Calculations on an O atom (bonded to 1 In, 2 Ga and 1 Zn; 2.51 Å from the defect) at an O vacancy holding two H (charge +2; as one H on metal and a hydroxyl; the missing O was bonded to 1 In, 1 Ga and 2 Zn; nearest metals Ga at 1.8 Å, Zn at 2.1 Å, In at 2.3 Å, Zn at 2.5 Å and Zn at 3.3 Å) in a-InGaZnO4 (cooling rate 270 K/ps) with HSE06 on r2SCAN geometries (remark: such values missed their lab check; a learned potential made the glass) yield a ¹⁷O quadrupolar coupling constant C_Q of 1.95 MHz.